First-principles data

Q: What does DFT-PBEsol give for PbTa2O6 (space group P-31m)?
A: The stiffness matrix element C13 is 59.43 GPa, the stiffness matrix element C33 is 98.38 GPa, the stiffness matrix element C44 is 38.53 GPa, the Poisson's ratio (Voigt–Reuss–Hill average) is 0.310, the speed of sound (longitudinal, polycrystalline) is 4.393 km s⁻¹ and the S-wave velocity of the polycrystalline material is 2.305 km s⁻¹.

Task: estimate the DFT-PBEsol result for Mo2RhAl (space group P4/mmm) (cell parameters taken from Mo2RhCo).
Answer: stiffness matrix element C13 287.1 GPa, stiffness matrix element C33 360.0 GPa, stiffness matrix element C44 209.6 GPa, Poisson's ratio (Voigt–Reuss–Hill average) 0.339, speed of sound (longitudinal, polycrystalline) 6.981 km s⁻¹ and S-wave velocity of the polycrystalline material 3.446 km s⁻¹